Calculated properties

Task: estimate the DFT-r2SCAN result for orthorhombic ThGeO in Cmcm.
Answer: total magnetic moment per atom 0.0 μB/atom

Task: estimate the optB86b-vdW result for monoclinic Y2I2Cl in C2/m.
Answer: atomic volume 33 Å3/atom

Task: estimate the r2SCAN+rVV10 result for monoclinic Pd6B in C2/c.
Answer: mass per unit volume 11.14 g/cm³, formation energy with respect to competing phases -5 meV atom⁻¹, atomization energy per atom 4.91 eV atom⁻¹ and DOS at the Fermi level 0.57 per eV per atom

Q: What does r2SCANh give for Si15BC16 in Cm?
A: The atomic volume is 10 Å3/atom.

Task: estimate the DFT-HSE06 result for tetragonal K6Si2H5S4Cl in I4.
Answer: atomic volume 24 Å3/atom

Task: estimate the r2SCAN+U result for orthorhombic Ni5Cr2O8 in Immm.
Answer: enthalpy of formation -1.6 eV atom⁻¹

Q: What does DFT-HSE06 give for triclinic Rb2LiCuMg2Te3Se in P1?
A: The theoretical Eg is 2.8 eV.

Task: estimate the HSEsol result for TlY2CuO4 in P-3m1.
Answer: total magnetic moment per atom 0.0 μB/atom